Au3 Ir1 in Pm-3m was studied in WC, where its formation energy from the elements equals 0.38 eV/atom. Si1 Ti1 V1 in P4/nmm (-1% axial strain in the [100] direction) was studied in r2SCAN meta-GGA, where its lattice parameter c equals 6.938 Å, its ρ_calc equals 4.885 g cm⁻³, its average nearest-neighbor distance ⟨d_NN⟩ equals 2.536 Å, its shortest bond length from V to its first coordination sphere equals 2.494 Å, its largest V–ligand distance in the first coordination shell equals 2.538 Å and its ⟨ε_⊥⟩ equals 0.554 %. Within DFT (PBEsol), Ag2HgGeSe4 in I-42m (remark: without LO-TO splitting) is found to have a highest optical phonon frequency at Γ of 271 cm^-1. Within DFT-LDA, O1 Pb2 Sn1 Sr1 in P4/mmm is found to have a bulk modulus B of 61 GPa. Al2 Ga2 N3 P1 in Cm was studied in HSE06 hybrid DFT, where its volume per atom equals 13.0 A^3/atom. Within r2SCAN meta-GGA, Hg1 Mg1 S2 in P-4m2 is found to have a hole effective mass (harmonic mean over directions) of 0.422 mₑ and a total energy with respect to the R-3m structure of -33.83 meV/atom. Within DFT (PBEsol), Mg3Zn4S7 in R3m is found to have a hole effective mass (harmonic mean over directions) of 0.550 mₑ, a G_VRH of 24.95 GPa, a VRH Young's modulus of 66.73 GPa, an elastic stiffness constant C11 of 110.3 GPa and an elastic stiffness constant C12 of 49.71 GPa. Within rSCAN, MgAu4Sn in F-43m is found to have a density of states N(E) averaged over approximately E_F ± 0.2 eV of 0.277 states/eV per atom. Pb5 S4 Te1 in P3m1 was studied in DFT (PBEsol), where its formation energy from the elements equals -0.36 eV/atom. Ba1 Ca8 P6 in R-3 was studied in DFT (PBEsol), where its ε_s equals 16.5. Ga3 P2 Sb1 in I-4m2 (under 1.5 GPa pressure) was studied in r2SCAN meta-GGA, where its volume per atom equals 22.4 A^3/atom. Sc2GaN3 in I4/mmm (-1% biaxial strain in the (001) plane) was studied in r2SCAN meta-GGA, where its strain energy E_s equals 2.659 meV/atom and its mean biaxial stress (tension positive) equals -4.044 GPa.